Computed values

| formula | space group | functional | single-crystal elastic constant C44 [GPa] | ν_VRH | vL (polycrystal) [km/s] | polycrystalline transverse sound velocity [km/s] | Debye temperature (elastic) [K] |
|---|---|---|---|---|---|---|---|
| Zr2PtPd3Si4 | P-4m2, No. 115 | PET-OMat-S (machine-learned potential) | 26.86 | 0.391 | 4.976 | 2.107 | 280.1 |
| SrVCoP2 | I-4m2, No. 119 | MACE-MPA-0 (machine-learned potential) | 24.27 | 0.304 | 4.826 | 2.561 | 325.3 |
| MnCoPd2Cu8 | I4mm, No. 107 | MACE-MPA-0 (machine-learned potential) | 88.26 | 0.327 | 4.750 | 2.410 | 344.3 |
| In2ScAl2N5 | I-4m2, No. 119 | PET-OMAD-S (machine-learned potential) | 83.19 | 0.319 | 6.943 | 3.577 | 506.1 |